Formula  System  Theory  Remark  Cell parameter a [angstrom]  Lattice constant b [angstrom]  Average nearest-neighbor distance ⟨d_NN⟩ [angstrom]  Thickness between the outermost atoms [angstrom]
FeF2  (001) film, about 10 Å thick  PBEsol  not the ground state  4.938  5.735  1.993  8.627